Ag3Cu2La2 (#12)
functional: DFT-r2SCAN
interband ε2 (0.5 eV): 64
interband ε2 (0.75 eV): 42
interband ε2 (1 eV): 30
interband ε2 (1.25 eV): 27
interband ε2 (1.5 eV): 26
interband ε2 (2 eV): 16

Cl4Cu2FrLi (#23)
functional: r²SCAN+rVV10
field gradient Vzz (Cu): -8.30 ×10²¹ V/m²
field gradient's asymmetry (Cu): 0.07
quadrupole coupling size (Cu): 44.2 MHz
highest NQR line (Cu): 22.1 MHz
field gradient Vzz (Cl): 9.59 ×10²¹ V/m²
field gradient's asymmetry (Cl): 0.25

Zr2InGa2 (P4/mbm)
functional: DFT-r2SCAN
shear modulus: 73.3 GPa
Young's modulus: 181 GPa
Poisson ratio: 0.24
density: 7.50 g/cm³
hydrostatic bulk modulus: 115 GPa
universal anisotropy index: 0.47

TiNiRuPt (Pmmm)
functional: DFT-r2SCAN
colour CIELAB (L*): 85
colour CIELAB (a*): -1
colour CIELAB (b*): 0.00
colour CIELAB (C*): 2

Te2Y (#129)
functional: r²SCAN+rVV10
elastic constant (C11): 97.4 GPa
elastic constant (C12): 66.0 GPa
elastic constant (C13): 32.6 GPa
elastic constant (C33): 125 GPa
elastic constant (C44): 29.0 GPa
elastic constant (C66): 26.9 GPa

AgBa3Cu (#12)
functional: r²SCAN+rVV10
bulk modulus: 14 GPa

CsPrS2 (#194)
functional: r²SCAN+rVV10 shifted to the HSE06 gap
remark: 4f levels left out
onset of direct absorption at 1 per μm: 3.47 eV
calculated onset above band gap: 0.39 eV
onset of direct absorption at 10 per μm: 3.67 eV
direct absorption at 589 nm: 0.00 per μm
efficiency of an ideal solar cell 0.5 μm thick by direct absorption: 1.2 %

Pd2SnTb (#225)
functional: DFT-r2SCAN
remark: 4f levels left out
calculated band gap with spin-orbit coupling: 0.00 eV